DFT-PBEsol predicts that Sb at the Σ9 (221)[1-10] symmetric tilt grain boundary in fcc Cu (one solute atom per 0.77 nm²) (remark: the same calculation in r2SCAN missed its lab check) has a minimum segregation energy over all sites, relative to a substitutional site in bulk Cu (negative if bound) of -0.38 eV.